the gas-phase reaction Ga(OiPr) → Ga(OH) + propene by CCSD(T)//PBE0-D3(BJ) (remark: not checked against measurements) => reaction enthalpy at 298 K 54.1 kJ/mol
β-Si3N4(0001) with 6.0 OH and 6.0 NH per nm², carrying the product of O-H* + MoF6 → O-MoF5* + HF, reaction MoF5* + H2 → MoHF4* + HF, supercell area of 1.50 nm² by r²SCAN+rVV10 (remark: the slab has a lower form) => net Bader charge of the reacting Mo atom at the TS 3.00 e, net Bader charge of the reacting F atom at the TS -0.65 e
a single Pt adatom at a close-packed step of Mo(110) by transition-state theory on RPBE with r²SCAN+rVV10's prefactor (remark: the same calculation in r2SCAN+rVV10 missed its lab check on barriers; the prefactor is assumed, and may be tenfold off) => per-path rate constant for interlayer exchange down the step at 25 °C 0.00087 s⁻¹, per-path rate constant for interlayer exchange down the step at 100 °C 0.93 s⁻¹, per-path rate constant for interlayer exchange down the step at 250 °C 2600 s⁻¹, per-path rate constant for interlayer exchange down the step at 400 °C 210000 s⁻¹
amorphous Si2N2O with 1.7 NH2, 3.4 OH and 3.4 NH per nm², surface N atom (bonded to 2 H, and to C of the adsorbate; accepting an H bond from O; 0.3 Å below the adsorbate-free surface's top heavy atom) beside reacted MeCHO (turned into C2H6NO (with NH2 from the slab, on Si)), adsorbed at an areal density of 0.85/nm² by HSE06 ΔSCF on r²SCAN+rVV10 geometries (remark: its lab check passed, but had no case like this; one small patch, and a learned potential made the glass; the surface is metastable, as it has a lower form; other products may be lower) => BE(N 1s) relative to E_vac of the surface prior to adsorption (single-line experimental calibration) 404.18 eV, N 1s chemical shift referenced to the substrate's own N 1s line 1.92 eV
3C-SiC (F-43m) with P on 6.25% of the Si sites (3.0×10²¹ cm⁻³), periodic array of neutral dopants, at the undoped r2SCAN lattice, no spin-orbit coupling by LAK on r²SCAN geometries (remark: the same calculation in HSE06 missed its lab check) => calculated ΔEg (undoped host, same electron density, jellium background) -0.103 eV, optical mass of the pristine host at the same free-electron density with compensating jellium 0.414 m₀, intraband plasma frequency of the pure host at equal electron doping with a homogeneous neutralizing background 3.17 eV
formation of Ta(HI)N* from Ta(NH)I* on the N-terminated (101̄1) facet of ε-phase TaN by rev-vdW-DF2 (remark: this method missed its lab check; only an estimate, as no saddle converged) => activation energy (Ea) relative to the adsorbed reactant state 2.55 eV
the reactant complex of the gas-phase reaction Si(OCH3)3(CH2CH2CH3) + Si(O)(OSiH3)2 → Si(OCH3)(OSiH3)2(OSi(OCH3)2(CH2CH2CH3)), singlet; second reactant: a molecular model of a silanone, which is an Si=O; surface modeled: silica by ωB97X-D3(BJ) => ΔS(298 K, 1 bar) relative to separated reactants -202.9 J/(mol K), net Hirshfeld charge on the first reactant moiety 0.33 e
a-SiO₂ slab with 4.1 surface OH per nm², reaction O-H* + RuO4 → O-RuO3(OH)* at a full inhibitor layer of butyl(dimethylamino)dimethylsilane (bound by SiMe2(nBu)(NMe2) + H* → SiC6H15* + C2H7N; 2.1 per nm²), less one molecule per cell,, supercell area of 1.45 nm² by r²SCAN+rVV10 (remark: not checked against measurements; one patch of a glass that a learned potential made; the slab has a lower form) => apparent activation energy relative to the separated reactants 0.94 eV, activation barrier from the adsorbed state 1.49 eV, TS energy on the inhibited surface relative to that on the uninhibited surface, each at its best site 0.30 eV, energy of the adsorbed products relative to the separated reactants 0.81 eV